Crystal	Space group	Method	Bulk modulus divided by modulus of rigidity	Speed of longitudinal sound waves [km/s]	Transverse sound velocity [km/s]	Average sound velocity [km/s]	Debye temp. [K]	Amorphous limit of the lattice thermal conductivity [W/m·K]
ScNbPt$_2$Sn$_2$	Pmn2$_1$	DFT-r2SCAN	2.18	4.77	2.55	2.85	308	0.73